Compound, Space group, Functional, Result
FeRh8, I4/mmm, r2SCAN, CIE 1976 lightness 92; a* value 0.00; CIE b* 2; CIELAB chroma 2
VCo5Pt6, Immm, r2SCAN, magnitude of the V spin magnetic moment with spin-orbit coupling 1.38 Bohr magnetons; magnitude of the Co spin magnetic moment with spin-orbit coupling 2.13 Bohr magnetons; magnitude of the Pt spin magnetic moment with spin-orbit coupling 0.27 Bohr magnetons; net spin magnetic moment including spin–orbit interaction 10.06 μB per formula unit